Calculated properties

[DFT-PBEsol] orthorhombic Mg5Sc3 (Cmmm), manganese dopant on a scandium site (14-fold site), on 1 of 12 sublattice sites: ΔE_sub = 1.3 eV
[DFT (LDA)] orthorhombic VMo2TaS8 (Pmm2), niobium dopant on a molybdenum site (site 2 of 2), on 1 of 4 sublattice sites (remark: doubtful: it includes the strain energy of another functional's geometry): ΔE_sub = -0.3 eV
[PBEsol+D3] triclinic ordered GaTe0.375S0.625 (P1), phosphorus dopant on a sulfur site (site 4 of 5), on 1 of 10 sublattice sites (remark: doubtful: it includes the strain energy of another functional's geometry): ΔE_sub = 1.4 eV
[r2SCAN-L] tetragonal La4PdAg3 (P4/mmm), cadmium dopant on a palladium site, on 1 of 4 sublattice sites (remark: doubtful: it includes the strain energy of another functional's geometry): ΔE_sub = 0.9 eV
[MACE-MPA-0 (machine-learned potential)] rhombohedral LaYSeS (R3m), scandium dopant on an yttrium site, on 1 of 7 sublattice sites: ΔE_sub = 0.5 eV
[DFT-PBEsol] monoclinic GaAl2P3 (Pm), silicon dopant on a phosphorus site (site 4 of 6), on 1 of 12 sublattice sites: ΔE_sub = 2.0 eV
[DFT (r2SCAN)] hexagonal MgRu6As4 (P-6m2), iron dopant on a ruthenium site (4-fold site), on 1 of 18 sublattice sites: ΔE_sub = 0.9 eV
[r2SCAN+D3(BJ)-ATM] triclinic Ag4Al5 (P-1), lithium dopant on a silver site (site 1 of 2), on 1 of 16 sublattice sites (remark: doubtful: it includes the strain energy of another functional's geometry): ΔE_sub = -0.4 eV